{"compound": "an O vacancy with added S near the interface of amorphous La2O3 on amorphous SiO2", "system": "1.8 Å into the amorphous La2O3 from interface 1", "method": "TASK", "remark": "one site in one model; a metastable level in HSE06; the glass itself may hold the carrier; the defect moves or rebonds away from this site; includes a wider rearrangement of the stack; an unsure charge correction; its depth differs with its charge; the same calculation in HSE06 missed its lab check", "(+5/+4) charge transition level above the a-La2O3 VBM [eV]": 0.73, "(+3/+2) charge transition level above the a-La2O3 VBM [eV]": 0.05}
{"compound": "hexagonal GaN", "system": "complex of substitutional Be on the Ga site and substitutional Sc on the Ga site, total magnetic moment 1 μB for q = 0 and 0 μB for q = -1", "method": "HISS + one-dimensional multiphonon theory with HSE06 coupling", "remark": "from an extrapolated curve; near or past the s-wave limit, so it only shows fast capture; such values missed their lab check badly, and real capture can be far faster", "hole capture cross-section σp at 300 K via direct multiphonon emission, defect charge q = -1 before capture [cm²]": 3.2e-13}
{"compound": "V_O near the a-SiO2/1L-MoS2 interface", "system": "2-coordinated site (all Si) in amorphous SiO2, 6.5 Å away from interface 2", "method": "HSE06+D3(BJ)", "remark": "one site in one model; one charge is only metastable; a nearby site is lower; a lower state of another sort isn't counted; not converged with the cell's size; this method missed its lab check; includes rebonding", "total mass-weighted displacement, +1/0 [amu^½ Å]": 17.1}
{"compound": "reaction Rh(hfac)(CO)2* → Rh(CO)2* + hfac* on Rh(211) precovered with 5.6 Al per nm²", "system": "1.78 nm² cell, hfac: hexafluoroacetylacetonate", "method": "harmonic transition-state theory on optB88-vdW//rev-vdW-DF2", "remark": "the same calculation in rev-vdW-DF2 missed its lab check on clean surfaces' barriers; may be too fast, as any rise to the separated fragments isn't counted; DFT didn't follow the whole path", "base-10 logarithm of the reactive sticking coefficient at 300 °C": 0.0}
{"compound": "gas-phase ion-pair formation e⁻ + AlCl2(hmds) → AlCl(hmds)⁺ (rearranged) + Cl⁻ + e⁻", "system": "hmds: bis(trimethylsilyl)amido", "method": "B2GP-PLYP-D3(BJ)//ωB97X-D3(BJ)", "remark": "not checked against measurements", "0 K thermochemical limit for the reaction [eV]": 7.53}
{"compound": "polar orthorhombic (Pca21) Hf0.5Zr0.5O2 with Ag on 6.25% of the cation sites and compensating vacancies on 4.69% of the O sites", "system": "stress-free, one quasi-random Hf15Zr15Ag2O61 cell", "method": "LDA", "remark": "not checked against measurements", "direction-averaged optical permittivity": 5.34}
{"compound": "the third transition state in the aqueous cleavage of the Si-O bond of SiF3-OSi(OH)3 (a cluster model of SiO2) by acid hydrolysis with H3O⁺", "system": "1 further explicit water, etchant at 1 mol/L, associative path; at this point: Si-O breaks", "method": "B3LYP-D4/C-PCM", "Si(central)–O(leaving) bond length [Å]": 2.146, "magnitude of the imaginary frequency ν‡ [cm⁻¹]": 97}
{"compound": "B3 AlSb", "system": "substitutional La on the Al site, zero net charge, vacancy-interstitial-type complex with lanthanum off-center, concentration 1x10^20 cm^-3", "method": "PBEsol (partly with r²SCAN force constants) + T-matrix and Boltzmann transport", "remark": "the same calculation in r2SCAN missed its lab check", "average rate of phonon scattering by defects at 0.5 THz [ns⁻¹]": 0.47, "average rate of phonon scattering by defects at 1 THz [ns⁻¹]": 45, "average rate of phonon scattering by defects at 1.5 THz [ns⁻¹]": 110, "average rate of phonon scattering by defects at 2 THz [ns⁻¹]": 92, "average rate of phonon scattering by defects at 3 THz [ns⁻¹]": 76}